First-principles data

Al2O3(0001) (α phase, clean surface), surface Al atom (bonded to 6 O; 0.7 Å below the adsorbate-free surface's top heavy atom) beside reacted Cl2 (split into Cl (on O) and Cl (on Al)), adsorbate coverage of 0.73 per nm²; r2SCAN+rVV10 (remark: other products may be lower); shortest Al–O bond length 1.72 Å; length of the longest aluminum–oxygen bond 2.15 Å